Calculated properties

| Crystal | Space group | Case | Theory | Effective mass m* of electrons along the axis of smallest mass from the HSE06 hybrid functional [m_e] | HSE06 electron effective mass along the heaviest direction [m_e] | Assured electron density-of-states effective mass (HSE06) [m_e] | HSE06 conduction-band complexity factor | Assured n-type complexity factor calculated with the HSE06 hybrid functional | min[E_CB2(k) − E_CB1(k)] for k near the CBM (HSE06) [eV] |
|---|---|---|---|---|---|---|---|---|---|
| Bi2Se3 | Fddd | carriers: electrons | HSE06 | 0.06 | 0.76 | 0.42 | 4.3 | 4.3 | 0.00 |
| ZnMg2As2 | Fdd2 | carriers: both | HSE06 | 0.25 | 0.44 | 0.31 | 1 | 1 | 0.90 |
| TiBi2O5 | Cmc21 | carriers: electrons | HSE06 | 0.49 | 0.78 | 0.53 | 0.9 | 0.9 | 0.63 |
| HgLi2Te2 | Fdd2 | carriers: both | HSE06 | 0.21 | 0.38 | 0.23 | 0.9 | 0.9 | 0.09 |